## Al5Be2Si2As9 (C222), Ga_Si
derived from HSE06, and from a hydrogen-like model (on r2SCAN's band mass), and from the study of a defect (r2SCAN, against HSE06's band edges) results
formation energy of ionized Ga at the VBM: 0.65 eV

## Al2Be3Si3As8 (P-4), Ga_Si
derived from HSE06, and from a hydrogen-like model (on r2SCAN's band mass), and from the study of a defect (r2SCAN, against HSE06's band edges) results
formation energy of ionized Ga at the VBM: 0.23 eV